formula & symmetry & theory & result \\
\hline
Pd$_{3}$Cu & I4/mmm, tetragonal & r2SCAN meta-GGA & C$_{11}$ 210 GPa; C$_{12}$ 166 GPa; C$_{13}$ 159 GPa; C$_{33}$ 219 GPa; C$_{44}$ 81.1 GPa; C$_{66}$ 82.1 GPa \\
Ba2ScSbO6 & Fm-3m & r2SCAN meta-GGA & C$_{11}$ 281 GPa; C$_{12}$ 90.7 GPa; C$_{44}$ 105 GPa \\
BaHgOsO$_{6}$ & C2, monoclinic & r²SCAN shifted to the HSE06 gap & static refractive index n(0) 2.30; high-frequency relative permittivity 5.29; index of refraction n for 589 nm light 2.60; static electronic birefringence 0.292; birefringence (λ = 589 nm) 0.411; E$_{onset}$ (direct absorption, α = 1/μm) 2.47 eV \\
BaMgZn$_{3}$ & P4$_{2}$/mmc, tetragonal & r2SCAN meta-GGA & n(Ba 5p) per atom summed over filled states 6.0; normalized first moment of the occupied Ba 5p projected density of states about E$_{F}$ -13.65 eV; n(Zn 3d) per atom summed over filled states 10; normalized first moment of the occupied Zn 3d projected density of states about E$_{F}$ -7.28 eV \\